{"formula": "CoCl2(10-14) with one added CoCl2 unit", "case": "reaction Co(NMe3)* + 2 Cl* → CoCl2(NMe3)(g) at the added Co atom (originally bonded to 4 Cl), 1.49 nm² cell", "xc": "HSE06-D3(BJ)//r2SCAN+rVV10", "remark": "not checked against measurements", "desorption energy of the volatile etch product [eV]": 2.10}
{"formula": "LaCl3(10-10)", "case": "reaction La(en)* + 3 Cl* → La vacancy + LaCl3(en)(g) (en = ethylenediamine) at a top La atom (originally bonded to 8 Cl), 1.96 nm² cell", "xc": "r2SCAN+rVV10", "remark": "not checked against measurements", "desorption energy of the volatile etch product [eV]": 4.74}
{"formula": "fluorinated In2O3(111) surface of the bixbyite phase at a F coverage of 3.4 nm⁻²", "case": "reaction In(NH2)* + 2 F* → In vacancy + InF2(NH2)(g) at a top In atom (originally bonded to 3 O and 3 F), 1.78 nm² cell", "xc": "HSE06-D3(BJ)//r2SCAN+rVV10", "remark": "not checked against measurements", "desorption energy of the volatile etch product [eV]": 5.99}
{"formula": "(01-12) surface of α-AlF3 at its pentacoordinate site", "case": "reaction Al(CH3COO)2* + F* → Al vacancy + AlF(CH3COO)2(g) at a top Al atom (originally bonded to 5 F), 1.92 nm² cell", "xc": "ωB97M-V//r2SCAN+rVV10", "remark": "not checked against measurements; a state may be metastable", "desorption energy of the volatile etch product [eV]": 6.32}
{"formula": "fluorinated monoclinic HfO2(-111), with 18.3 F per nm²", "case": "reaction Hf(OH)3* + F* → Hf vacancy + HfF(OH)3(g) at a top Hf atom (originally bonded to 6 F; already out on the surface, 6.3 Å from its lattice site), in a rebuilt form of the surface, 1.31 nm² cell", "xc": "r2SCAN+rVV10", "remark": "not checked against measurements; includes a rearrangement of the surface; the surface has many rebuilt forms, and lower ones may exist; the surface is metastable, as it has a lower form", "desorption energy of the volatile etch product [eV]": 3.76}
{"formula": "ScF3(100) at its fivefold site", "case": "reaction Sc(OH)3* → Sc vacancy + Sc(OH)3(g) at a top Sc atom (originally bonded to 5 F), 1.62 nm² cell", "xc": "ωB97M-V//r2SCAN+rVV10", "remark": "not checked against measurements; includes a rearrangement of the surface; the vacancy's form may be peculiar to r2SCAN+rVV10", "desorption energy of the volatile etch product [eV]": 5.75}
{"formula": "beta-ZrF4 (100)", "case": "reaction Zr(CF3COO)2* + 2 F* → Zr vacancy + ZrF2(CF3COO)2(g) at a top Zr atom (originally bonded to 6 F), 1.54 nm² cell", "xc": "HSE06-D3(BJ)//r2SCAN+rVV10", "remark": "not checked against measurements", "desorption energy of the volatile etch product [eV]": 3.88}
{"formula": "adsorbate-free CaO(100)", "case": "reaction CaCl2(py)* + 2 H* (on O) → Ca vacancy holding 2 H + CaCl2(py)(g) (py = pyridine) at a top Ca atom (originally bonded to 5 O), 1.37 nm² cell", "xc": "ωB97M-V//r2SCAN+rVV10", "remark": "not checked against measurements; a state may be metastable", "desorption energy of the volatile etch product [eV]": 4.24}
{"formula": "CuCl(110)", "case": "reaction Cu(NH3)* + Cl* → Cu vacancy + CuCl(NH3)(g) at a top Cu atom (originally bonded to 3 Cl), 1.60 nm² cell", "xc": "r2SCAN+rVV10", "remark": "not checked against measurements; the whole slab distorted, so it may not be the real surface", "desorption energy of the volatile etch product [eV]": 1.93}
{"formula": "β-ZrF4(100) with one added ZrF4 unit", "case": "reaction Zr(dmae)* + 3 F* → ZrF3(dmae)(g) (dmae = 2-dimethylaminoethoxide) at the added Zr atom (originally bonded to 6 F), 1.54 nm² cell", "xc": "RPBE//r2SCAN+rVV10", "remark": "not checked against measurements", "desorption energy of the volatile etch product [eV]": 0.36}
{"formula": "HfF4(-111) surface", "case": "reaction Hf(NMe2)* + 3 F* → Hf vacancy + HfF3(NMe2)(g) at a top Hf atom (originally bonded to 6 F), 1.78 nm² cell", "xc": "rev-vdW-DF2//r2SCAN+rVV10", "remark": "not checked against measurements", "desorption energy of the volatile etch product [eV]": 2.67}
{"formula": "ZnF2(110) surface", "case": "reaction Zn(CH3CN)* + 2 F* → Zn vacancy + ZnF2(CH3CN)(g) at a top Zn atom (originally bonded to 5 F), 1.65 nm² cell", "xc": "r2SCAN+rVV10", "remark": "not checked against measurements", "desorption energy of the volatile etch product [eV]": 4.68}